Simulation summary

According to r2SCAN on r2SCAN+rVV10 geometries, a surface Al atom (bonded to 3 O, and to S of the adsorbate; 0.3 Å above the adsorbate-free surface's top heavy atom) beside intact adsorbed MeSH on pristine (0001) facet of α-phase Al$_{2}$O$_{3}$ (areal coverage of 0.73 per square nanometer) has an initial-state Bader charge of Al (no core hole) of 2.45 e and an Al Bader charge (core-hole state, incl. hole charge) of 2.84 e.